Calculated properties

## K₃RbCl₄ in Pm3̄m, cubic
PBE results
formation energy referenced to the Fm3̄m phases of KCl and RbCl: 7.048 meV per atom